Q: What does r2SCAN give for Mg on Hf's site next to S on O's site in monoclinic HfO2 [P21/c] (charge -2, on the O site with 3 Hf at 2.04 to 2.14 Å, atom: Hf with 6 O at 2.04 to 2.27 Å and 1 S at 2.49 Å, 2.5 Å from the defect)?
A: The ground-state Bader charge of Hf is 2.56 e and the Δq_Bader(Hf) relative to the pristine bulk is -0.09 e.